Simulation summary

Within HSE, Be on B's site next to Be on B's site in BN (F-43m) (charge -1, spin 1/2, about C2v symmetry, nucleus: N with 4 B at 1.55 to 1.57 Å, 2.47 Å from the atom with the most spin, mean of 4 alike) is found to have a PAW-sphere p spin population of the atom of 0.024 electrons. A defect pair of Si on the Ga site and Ca on the Ga site in monoclinic gallium sesquioxide (charge +1, spin 1/2, on the Ga site with 4 O at a mean 1.84 Å and the Ga site with 6 O at a mean 2.00 Å, about C1 symmetry, nucleus: O with 2 Ga at 1.91 to 2.06 Å and 1 Ca at 2.32 Å, with the most spin) was studied in HSE, where its PAW-sphere p spin population of the atom equals 0.681 electrons. Within HSE, a defect pair of an interstitial H atom and Si on the Zr site in baddeleyite (zirconium(IV) oxide) (charge 0, spin 1/2, about C1 symmetry, nucleus: O with 1 Si at 1.64 Å and 2 Zr at 2.16 to 2.17 Å, 1.64 Å from the atom with the most spin) (remark: this charge is never the stable one) is found to have a PAW-sphere p spin population of the atom of 0.027 electrons. Within HSE, a defect pair of an O vacancy and B on the Mg site in cubic magnesium monoxide (Fm-3m) (charge +2, spin 1/2, about Cs symmetry, nucleus: O with 6 Mg at 2.07 to 2.15 Å, 3.69 Å from the atom with the most spin) is found to have a PAW-sphere p spin population of the atom of 0.013 electrons. Al on Si's site next to N on O's site in HfSiO4 (I41/amd) (charge +3, spin 1/2, about C1 symmetry, nucleus: O with 1 Si at 1.63 Å and 2 Hf at 2.11 to 2.33 Å, 2.85 Å from the atom with the most spin) was studied in HSE, where its PAW-sphere p spin population of the atom equals 0.007 electrons. A defect pair of an interstitial H atom and Zr on the Al site in wurtzite aluminium nitride (charge +1, spin 1/2, about Cs symmetry, nucleus: N with 4 Al at 1.90 to 1.92 Å and 1 H at 2.04 Å, 2.04 Å from the atom with the most spin, mean of 2 alike) was studied in HSE (remark: this charge is never the stable one), where its PAW-sphere p spin population of the atom equals 0.058 electrons. Within HSE, a defect pair of Zn on the Al site and C on the Al site in α-aluminum(III) oxide (charge +1, spin 1/2, about C1 symmetry, nucleus: O with 2 Al at 1.83 to 1.91 Å and 1 Zn at 1.94 Å, with the most spin) is found to have a PAW-sphere p spin population of the atom of 0.650 electrons. Within HSE, a defect pair of Sn on the Hf site and F on the O site in m-hafnium(IV) oxide (charge 0, spin 1/2, on the O site with 3 Hf at a mean 2.08 Å, about C1 symmetry, nucleus: O with 3 Hf at 2.12 to 2.22 Å and 1 Sn at 2.32 Å, 2.32 Å from the atom with the most spin) (remark: this charge is never the stable one) is found to have a PAW-sphere p spin population of the atom of 0.043 electrons. A defect pair of C on the N site and B on the Si site in sinoite (disilicon dinitride oxide) (charge -1, spin 1/2, about C1 symmetry, nucleus: O with 2 Si at 1.62 to 1.64 Å, 2.8 Å from the atom with the most spin) was studied in HSE, where its PAW-sphere p spin population of the atom equals 0.012 electrons. A defect pair of an interstitial H atom and Ga on the Hf site in ordered Hf0.5Zr0.5O2 (Pc) (polar orthorhombic phase, Hf and Zr in alternate (001) planes, charge -1, spin 1/2, about C1 symmetry, nucleus: O with 1 Hf at 1.98 Å and 1 Zr at 2.04 Å, 2.47 Å from the atom with the most spin) was studied in HSE (remark: this charge is never the stable one), where its PAW-sphere p spin population of the atom equals 0.025 electrons. Within HSE, Cu on Y's site in cubic Y2O3 (Ia-3) (charge +1, spin 1/2, on the Y site with 6 O at a mean 2.28 Å, about C1 symmetry, nucleus: O with 3 Y at 2.27 to 2.37 Å, with the most spin) is found to have a PAW-sphere p spin population of the atom of 0.667 electrons. Within HSE, K on Ga's site in wurtzite GaN (P63mc) (charge 0, spin 1, about Cs symmetry, nucleus: N with 4 Ga at 1.93 to 1.96 Å, 2.83 Å from the atom with the most spin, mean of 2 alike) is found to have a PAW-sphere p spin population of the atom of 0.034 electrons. Within HSE, Hg on the Ti site in tetragonal strontium titanium trioxide (I4/mcm) (charge -1, spin 1/2, about C1 symmetry, nucleus: Ti with 6 O at 1.86 to 2.03 Å, 3.95 Å from the atom with the most spin) (remark: this charge is never the stable one; some of the distortion may be the host's own) is found to have a PAW-sphere p spin population of the atom of 0.005 electrons and a d-orbital spin population in the atom's PAW sphere of 0.012 electrons. Within HSE, Ca on the Sn site in cassiterite (tin(IV) oxide) (charge -1, spin 1/2, about Cs symmetry, nucleus: O with 3 Sn at 2.07 to 2.10 Å, 2.84 Å from the atom with the most spin, mean of 2 alike) is found to have a PAW-sphere p spin population of the atom of 0.019 electrons. A defect pair of an O vacancy and N on the O site in rutile germanium(IV) oxide (P42/mnm) (charge 0, spin 1/2, about C2v symmetry, nucleus: O with 3 Ge at 1.87 to 1.93 Å, 3.99 Å from the atom with the most spin, mean of 4 alike) was studied in HSE (remark: this charge is never the stable one), where its PAW-sphere p spin population of the atom equals 0.008 electrons. Within HSE, Cu on the La site in hexagonal lanthanum sesquioxide (charge -1, spin 1/2, about Cs symmetry, nucleus: O with 1 Cu at 2.12 Å and 5 La at 2.63 to 2.94 Å, 2.12 Å from the atom with the most spin) is found to have a PAW-sphere p spin population of the atom of 0.087 electrons.